ZrTiSn$_{2}$Se$_{2}$ (P4mm, #99), at 2 GPa | N12 | volume per atom: 20 Å³ per atom
Nb$_{3}$Au (Pm$\bar{3}$n, #223), -3.6% biaxial strain in (001), no Poisson relaxation | r2SCAN | D(E) averaged from about 0.2 eV below to about 0.2 eV above E$_{F}$: 1.276 states/eV per atom | strain-induced change in total energy: 76.33 meV atom⁻¹ | average in-plane stress (tensile positive): -20.67 GPa
Rh$_{3}$AgCu$_{2}$Al$_{2}$ (Pmmm, #47) | PBEsol (remark: without LO-TO splitting) | highest phonon wavenumber at q = 0 (without LO–TO splitting): 363 cm-1
Ti$_{3}$NbRu$_{3}$Co (Amm2, #38) | MACE-MPA-0 (machine-learned potential) | wavenumber of the lowest-lying optical phonon at the Brillouin zone centre (negative if imaginary): 102.6 cm-1
wurtzite ZnS (P63mc) | DD-r²SCANH | calculated min. direct gap: 3.800 eV [expt.: band gap 3.91 eV (2H, 2 K, gap at Gamma)]
Cu$_{7}$Pb (Fm$\bar{3}$m, #225) | r2SCAN | bulk modulus K: 130 GPa
Al6SbAs5 (R3) | PBEsol | bulk modulus K: 68 GPa
Ti$_{3}$Ru (Fm$\bar{3}$m, #225), at 2.5 GPa | PBEsol+DMFT | maximum long-time d-shell magnetic moment in the paramagnetic phase: 0.680 μB | highest instantaneous on-site magnetic moment of the d electrons: 1.772 μB | QP mass enhancement: 1.390